compound	symmetry	case	functional	remark	result
Cd2TiO4	Fd-3m	-	HSE06	-	computed energy gap 3.93 eV
La4Bi2Te3	P-3m1	-	r2SCAN+D4	-	shear modulus of elasticity 12 GPa; modulus of elasticity in tension 31 GPa
TiRe2	I4/mmm	-	r²SCAN	-	mean atomic volume 14.9 Å3/atom
In6Ga7SbP14	R3	-	r2SCANh	-	computed energy gap 0.82 eV
CsScHf3N5	R3m	no spin	r2SCAN+rVV10	-	density 9.58 g/cm^3; E_coh 6.69 eV per atom; electronic DOS g(E_F) 0.136 per eV per atom
Ni2RuTaRe2O11F	Amm2	-	r²SCAN	-	mean atomic volume 10.8 Å3/atom
Ba4Pt2HfTiO12	R-3m	K on Ba's site	r2SCAN+rVV10, against HSE06's band edges	-	dopant acceptor level above the VBM 0.38 eV; trap depth of the deepest defect level, relative to the nearest band edge 0.38 eV
Ti4GaGe	P-6	-	r²SCAN	-	density 5.62 g/cm^3; E_compound − E_competing phases 18 meV per atom; E_coh 4.79 eV per atom; electronic DOS g(E_F) 0.79 per eV per atom
KTa10Nb4S4	P4/mmm	-	r²SCAN	-	density 10.53 g/cm^3; E_compound − E_competing phases 14 meV per atom; E_coh 6.75 eV per atom; electronic DOS g(E_F) 0.69 per eV per atom
KTaO2	P6_3/mmc	-	r²SCAN	-	density 8.35 g/cm^3; E_compound − E_competing phases 153 meV per atom; E_coh 5.92 eV per atom
RbTaV2O8	P2/c	-	HSE06	-	computed energy gap 3.93 eV
LiYH4	P2_1/m	-	HSE06	-	computed E_g^dir 1.72 eV; computed band gap with SOC 0.95 eV
ordered GaSb0.5As0.5	Pmc2_1	-	r²SCAN	-	formation energy from the elements -0.31 eV per atom
Ta3Nb4N8	P-6m2	-	r²SCAN	-	net magnetization 0.00 μ_B/atom
KPtVO4	C2/m	(001) surface	r2SCAN+rVV10	may be polar	E_surf 0.89 J/m²
SrCu9Al4	R-3m	-	r²SCAN	-	shear modulus of elasticity 35 GPa; modulus of elasticity in tension 93 GPa
PaVO5	Pma2	-	r²SCAN	-	mean atomic volume 13.5 Å3/atom
SnMoO4	Pnma	-	r²SCAN	-	mean atomic volume 19.0 Å3/atom
GaSiAsSe	P-6m2	-	the study of doping limits (r2SCAN+rVV10, against HSE06's band edges)	-	p-type doping limit above the VBM -0.23 eV; n-type doping limit (E_CBM − E_F) 0.20 eV
ordered HfTe0.5Se1.5	C2/m	-	r2SCAN+rVV10	-	density 7.43 g/cm^3; E_compound − E_competing phases 6 meV per atom; E_coh 5.39 eV per atom
Ca2La2CuSb4S12(001)	P1	-	r²SCAN	-	E_surf 0.45 J/m²
Sr7Ag7CuCd(AsO4)8	Cm	-	r2SCANh	-	formation energy from the elements -1.74 eV per atom
Rb2Ba2Ca3H12	R-3	-	r²SCAN	-	K_0 27 GPa
PtSbI	Pmmn	-	r2SCAN+D3	-	formation energy from the elements -0.37 eV per atom
nickel tantalate	P4_2/mnm	-	r2SCAN+U	-	density 8.41 g/cm^3; E_compound − E_competing phases -35 meV per atom
HfW3Cl10	Pnnm	-	r2SCAN+rVV10	-	density 3.81 g/cm^3; E_compound − E_competing phases 29 meV per atom; E_coh 4.55 eV per atom
CuMg4O5(100)	C2/m	-	r2SCAN+U	-	E_surf 1.21 J/m²
BiRuS	P21/c	elements: metals	r2SCAN+rVV10	-	minimum anti-site pair energy 4.78 eV
CaCu5-type lanthanum pentanickel	-	-	r²SCAN	-	net magnetization 0.30 μ_B/atom
NiCu6Ge	P4/mmm	(112) surface	RPBE	on (112), next to Ni	activation barrier E_a for H2(ads) dissociation calculated with the RPBE functional 0.16 eV; E_TS for H2 dissociation in RPBE -0.11 eV
potassium disilicate	P2_1/c	-	HSE06	-	computed E_g^dir 6.01 eV
RbHfAsS	R3m	-	r2SCANh	-	mean atomic volume 25.6 Å3/atom